{"compound": "zinc-blende SiGe", "space_group": "F-43m", "system": "interstitial H, an ordered alloy, in its lowest form at each charge", "method": "HSE06", "remark": "not checked against measurements", "lowest principal value of the elastic dipole (positive if it expands the crystal) (charge -1, Fermi level at the valence band top) [eV]": -0.4, "middle principal value of the elastic dipole (positive if it expands the crystal) (charge -1, Fermi level at the valence band top) [eV]": 1.4, "highest principal value of the elastic dipole (positive if it expands the crystal) (charge -1, Fermi level at the valence band top) [eV]": 1.4}
{"compound": "the reaction ScCp3(g) + 5/2 [AlCl3]2(g) + 8 H2(g) → Al3Sc(s) + 2 AlCp(g) + CpH(g) + 15 HCl(g)", "method": "optB88-vdW//rev-vdW-DF2", "remark": "this method missed its lab check, putting depositions too far uphill", "electronic reaction energy [eV]": 22.36, "reaction free energy with each gas at 1 bar (200 °C) [eV]": 17.40, "reaction free energy with each gas at 1 bar (300 °C) [eV]": 16.39, "reaction free energy with each gas at 1 bar (400 °C) [eV]": 15.40}